Computed values

formula, space group, case, functional, result
Sr2N2Cl, C2/c, "(0 1 0) face, 4.1 Å film", r2SCAN, ⟨d_NN⟩ 2.083 angstrom; separation of the film's two opposite outermost atomic planes 2.623 angstrom; closest atom–atom distance 1.326 angstrom
Ti4TaRu, C2/m, "(0 1 0) face, 8.9 Å film", r2SCAN, ⟨d_NN⟩ 2.571 angstrom; separation of the film's two opposite outermost atomic planes 6.831 angstrom; closest atom–atom distance 2.517 angstrom
Rb4NiO4, C2/m, "(010) surface, 12.7 Å film", r2SCAN, ⟨d_NN⟩ 2.213 angstrom; separation of the film's two opposite outermost atomic planes 11.73 angstrom; closest atom–atom distance 1.775 angstrom
CrGe, -, "(10-10) film, about 12 Å thick, with Ga for the outermost Ge", PBEsol, ⟨d_NN⟩ 2.402 angstrom; vertical distance between the top and bottom atoms 9.786 angstrom; nearest-neighbour separation between a substitutional atom and the host film 2.479 angstrom
Ti, P6/mmm, "(10-11) surface, 11.4 Å film", r2SCAN, ⟨d_NN⟩ 2.659 angstrom; separation of the film's two opposite outermost atomic planes 9.967 angstrom; closest atom–atom distance 2.629 angstrom
SrCaNi3, P3m1, "(11-20) surface, 6.0 Å film", r2SCAN, ⟨d_NN⟩ 2.473 angstrom; separation of the film's two opposite outermost atomic planes 4.373 angstrom; closest atom–atom distance 2.303 angstrom
SrScSb, P4/nmm, "(1 0 0) face, 9.0 Å film", r2SCAN, ⟨d_NN⟩ 3.111 angstrom; separation of the film's two opposite outermost atomic planes 7.294 angstrom; closest atom–atom distance 2.899 angstrom
La4Ag2O, I4/mmm, "(0 0 1) face, 15.1 Å film", r2SCAN, ⟨d_NN⟩ 2.693 angstrom; separation of the film's two opposite outermost atomic planes 12.60 angstrom; closest atom–atom distance 2.423 angstrom
GaB2P2Sb, P3m1, "(11-20) face, 5.4 Å film", r2SCAN, ⟨d_NN⟩ 2.023 angstrom; separation of the film's two opposite outermost atomic planes 4.358 angstrom; closest atom–atom distance 1.799 angstrom
Ca2NbN3, C2/c, "(0 0 1) face, 7.9 Å film", HSE06, ⟨d_NN⟩ 2.043 angstrom; separation of the film's two opposite outermost atomic planes 7.425 angstrom; closest atom–atom distance 1.838 angstrom
Ba2AuCu, Fm-3m, "(1 1 0) face, 5.5 Å film", r2SCAN, ⟨d_NN⟩ 3.116 angstrom; separation of the film's two opposite outermost atomic planes 3.088 angstrom; closest atom–atom distance 3.103 angstrom
Sc6Sn2O, P-3m1, "(0001) face, 5.1 Å film", r2SCAN, ⟨d_NN⟩ 2.439 angstrom; separation of the film's two opposite outermost atomic planes 2.718 angstrom; closest atom–atom distance 2.231 angstrom